* tin zirconium niobium sulfide SnZrNb2S8 (P3m1, #156): LDA D(E) averaged from about 0.4 eV below to about 0.4 eV above EF 0.358 states/eV per atom
* MnFe4B2P (Fmmm, #69), substitutional Re on the Mn site, 1 in every 4 substituted: HSE06 D(E) averaged from about 0.4 eV below to about 0.4 eV above EF 0.319 states/eV per atom, spin polarization P close to the Fermi level -23.29 %, total magnetic moment per cell 47.18 μ_B, max. atomic spin moment ms 3.080 μ_B
* Y8Ge5Te (I-4, #82), neutral C interstitial, simulation box of 28 atoms: HSE06 D(E) averaged from about 0.4 eV below to about 0.4 eV above EF 0.426 states/eV per atom
* tantalum niobium carbide TaNbC2 (P31m, #157), neutral Ta interstitial, simulation box of 36 atoms: MVS D(E) averaged from about 0.4 eV below to about 0.4 eV above EF 0.445 states/eV per atom
* barium niobium titanium oxide Ba3Nb2TiO9 (P-3m1, #164): HSE06 D(E) averaged from about 0.4 eV below to about 0.4 eV above EF 0.188 states/eV per atom
* Ca-Ag-Al compound Ca2AgAl7 (P-4m2, #115), substitutional Li on the Ag site, 1 in every 4 substituted: r2SCAN D(E) averaged from about 0.4 eV below to about 0.4 eV above EF 0.241 states/eV per atom
* Sr-Mg compound SrMg5 (P6/mmm, #191): vdW-DF-C09 D(E) averaged from about 0.4 eV below to about 0.4 eV above EF 0.537 states/eV per atom
* HfZrTi2Pd4Cu4Al4 (I-42m, #121): AM05 D(E) averaged from about 0.4 eV below to about 0.4 eV above EF 0.447 states/eV per atom, E_mix (ref. HfTiPd2Cu2Al2 and ZrTiPd2Cu2Al2, both P-4m2) 0.018 meV per atom
* palladium indium antimonide Pd2InSb (P21/c, #14): N12 D(E) averaged from about 0.4 eV below to about 0.4 eV above EF 0.303 states/eV per atom
* Fe5B2Si (I4/mcm, #140), substitutional Pt on the Si site, 1 in every 4 substituted: PBEsol (remark: doubtful: it relaxed to a cell whose proportions differ from the given one's by over 8%) D(E) averaged from about 0.4 eV below to about 0.4 eV above EF 0.899 states/eV per atom, spin polarization P close to the Fermi level -33.36 %, total magnetic moment per cell 33.56 μ_B, max. atomic spin moment ms 1.938 μ_B
* yttrium palladium zinc germanide YPdZnGe2 (I-4m2, #119): r²SCAN+D3(BJ) D(E) averaged from about 0.4 eV below to about 0.4 eV above EF 0.203 states/eV per atom
* Zr2NiGe2 (C2/m): LDA D(E) averaged from about 0.4 eV below to about 0.4 eV above EF 0.537 states/eV per atom
* Rh-Pt-Cu compound RhPt4Cu7 (P-3m1, #164), substitutional Au on the Cu site (site 4 of 4), doped with 3.57% gold: OFR2 D(E) averaged from about 0.4 eV below to about 0.4 eV above EF 0.558 states/eV per atom
* Au-Ag-Bi compound Au3Ag2Bi3 (P63/mcm, #193), substitutional In on the Ag site, 1 in every 8 substituted: HSEsol D(E) averaged from about 0.4 eV below to about 0.4 eV above EF 0.314 states/eV per atom
* WSiC2 (R3m, #160), substitutional Ge on the C site (site 3 of 8), doped with 12.5% germanium: SCAN D(E) averaged from about 0.4 eV below to about 0.4 eV above EF 0.413 states/eV per atom
* Nb-W-Fe compound Nb14WFe (P4/mmm, #123), neutral Nb vacancy (site 2 of 5), simulation box of 32 atoms: HISS D(E) averaged from about 0.4 eV below to about 0.4 eV above EF 0.810 states/eV per atom
* Sc6Te2Se (C2/m, #12): WC D(E) averaged from about 0.4 eV below to about 0.4 eV above EF 0.902 states/eV per atom
* Hf-Cu-Zn compound Hf5CuZn4 (P4/mmm, #123), neutral Hf vacancy (site 1 of 3), simulation box of 40 atoms: r2SCAN D(E) averaged from about 0.4 eV below to about 0.4 eV above EF 0.762 states/eV per atom
* V-Ir compound V7Ir (I4/mmm, #139), neutral Ir-on-vanadium antisite (site 1 of 3), simulation box of 32 atoms: HISS D(E) averaged from about 0.4 eV below to about 0.4 eV above EF 0.618 states/eV per atom
* CrB-type nickel monoboride, substitutional O on the B site, doped with 8.33% oxygen: HISS D(E) averaged from about 0.4 eV below to about 0.4 eV above EF 0.193 states/eV per atom
* Ni-In compound Ni3In (Pm-3m, #221), substitutional Pt on the Ni site, 1 in every 24 substituted: r2SCAN D(E) averaged from about 0.4 eV below to about 0.4 eV above EF 0.734 states/eV per atom, spin polarization P close to the Fermi level -51.07 %, total magnetic moment per cell 7.165 μ_B, max. atomic spin moment ms 0.377 μ_B
* Hf-Ni-Cu-Al compound Hf2Ni3CuAl2 (P3m1, #156), neutral Al vacancy (next to 6 Ni), simulation box of 32 atoms: LDA D(E) averaged from about 0.4 eV below to about 0.4 eV above EF 0.592 states/eV per atom
* niobium tungsten platinum silicide NbW2Pt2Si6 (Cm, #8): HSE06 D(E) averaged from about 0.4 eV below to about 0.4 eV above EF 0.330 states/eV per atom
* La-Ag-In compound La3Ag3In (P-1, #2): SG4 D(E) averaged from about 0.4 eV below to about 0.4 eV above EF 1.101 states/eV per atom
* scandium ruthenium telluride Sc6RuTe2 (P31m, #157), substitutional I on the Te site, 1 in every 6 substituted: r²SCAN+SOC D(E) averaged from about 0.4 eV below to about 0.4 eV above EF 0.872 states/eV per atom
* Mn-Fe-Co compound Mn2Fe5Co (I4/mmm, #139), substitutional Ni on the Co site, 1 in every 4 substituted: PBEsol D(E) averaged from about 0.4 eV below to about 0.4 eV above EF 1.259 states/eV per atom, spin polarization P close to the Fermi level 29.82 %, total magnetic moment per cell 58.7 μ_B, max. atomic spin moment ms 2.111 μ_B
* TaW3GeSi7 (P4mm, #99), substitutional Nb on the W site (next to 10 Si), doped with 8.33% niobium: HSE06 D(E) averaged from about 0.4 eV below to about 0.4 eV above EF 0.191 states/eV per atom
* Cr2AlC (chromium aluminum carbide) (R-3m, #166): HSE06 D(E) averaged from about 0.4 eV below to about 0.4 eV above EF 0.246 states/eV per atom, spin polarization P close to the Fermi level 8.48 %, max. atomic spin moment ms 2.751 μ_B
* MgZrRhCu (F-43m): SOGGA D(E) averaged from about 0.4 eV below to about 0.4 eV above EF 0.722 states/eV per atom
* HfZr3N2 (Cmmm), neutral N vacancy (site 3 of 3), 24-atom cell: BEEF-vdW D(E) averaged from about 0.4 eV below to about 0.4 eV above EF 0.600 states/eV per atom
* Au-Ag compound Au2Ag (Pnma, #62): HISS D(E) averaged from about 0.4 eV below to about 0.4 eV above EF 0.219 states/eV per atom
* HfZr3Se4Te4 (Cm, #8), substitutional Sb on the Te site (site 4 of 4), doped with 6.25% antimony: r²SCAN+SOC D(E) averaged from about 0.4 eV below to about 0.4 eV above EF 0.202 states/eV per atom